1. C54 TiSi2 in Fddd, at 7.5 GPa: LAK density of electronic states g(E) within roughly 0.2 eV on either side of the Fermi level 0.319 states/eV per atom
2. intermetallic CuNi$_3$In$_2$ in P-6m2, no. 187, -1% biaxial strain parallel to (0001): PBEsol density of electronic states g(E) within roughly 0.2 eV on either side of the Fermi level 0.519 states/eV per atom, total energy per atom referenced to zero strain 3.151 meV per atom
3. AuCu3-type LuGa$_3$, +4.5% uniaxial strain parallel to [111]: r²SCAN density of electronic states g(E) within roughly 0.2 eV on either side of the Fermi level 0.370 states/eV per atom, mean magnitude of the group velocity on the Fermi surface 7.783 10⁵ m/s, total energy per atom referenced to zero strain 13.06 meV per atom, uniaxial stress (+ tensile, − compressive) 4.530 GPa
4. tetragonal BaFe2As2 in I4/mmm: r²SCAN (remark: doubtful) density of electronic states g(E) within roughly 0.2 eV on either side of the Fermi level 0.607 states/eV per atom
5. intermetallic SrZrPt$_2$Ga$_2$ in Imm2, no. 44, external pressure of 0.5 GPa: PBE density of electronic states g(E) within roughly 0.2 eV on either side of the Fermi level 0.590 states/eV per atom
6. intermetallic NbW in Cmme, no. 67: r²SCAN density of electronic states g(E) within roughly 0.2 eV on either side of the Fermi level 0.605 states/eV per atom
7. intermetallic NbTa$_2$ in P-3m1, no. 164: PBE density of electronic states g(E) within roughly 0.2 eV on either side of the Fermi level 1.347 states/eV per atom
8. Sn2HfRuO6 in P4/mmm, under 16 GPa: revPBE density of electronic states g(E) within roughly 0.2 eV on either side of the Fermi level 0.356 states/eV per atom, spin polarization near E$_F$ 9.23 %, largest on-site spin moment 0.579 μB
9. SbPbS$_2$ in P6$_3$/mmc, no. 194: PBEsol density of electronic states g(E) within roughly 0.2 eV on either side of the Fermi level 0.353 states/eV per atom
10. cubic rhenium trioxide in Pm-3m, no. 221, external pressure of 10 GPa: PBEsol (remark: doubtful) density of electronic states g(E) within roughly 0.2 eV on either side of the Fermi level 0.212 states/eV per atom
11. K$_2$TiTeO$_6$ in Amm2, no. 38: PBEsol density of electronic states g(E) within roughly 0.2 eV on either side of the Fermi level 0.099 states/eV per atom
12. TaVN2 in Imm2: PBE density of electronic states g(E) within roughly 0.2 eV on either side of the Fermi level 0.090 states/eV per atom, shear modulus (VRH average) 235.4 GPa, E$_{VRH}$ 569.1 GPa, ν (Hill average) 0.209, longitudinal sound speed in the polycrystalline material 7.645 km/s, shear sound speed (polycrystalline) 4.639 km/s
13. WReO6 in P4/mmm, -1.2% biaxial strain in the (001) plane: r²SCAN density of electronic states g(E) within roughly 0.2 eV on either side of the Fermi level 0.163 states/eV per atom
14. intermetallic Al$_2$Cu in P-3m1, no. 164: LDA density of electronic states g(E) within roughly 0.2 eV on either side of the Fermi level 0.218 states/eV per atom, mean magnitude of the group velocity on the Fermi surface 10.67 10⁵ m/s
15. intermetallic TaW$_3$Mo$_2$ in Amm2, no. 38, +4.5% shear deformation between [100] and [001]: AM05 density of electronic states g(E) within roughly 0.2 eV on either side of the Fermi level 0.440 states/eV per atom
16. InAl$_2$BSb$_4$ in P3m1, no. 156: WC density of electronic states g(E) within roughly 0.2 eV on either side of the Fermi level 0.103 states/eV per atom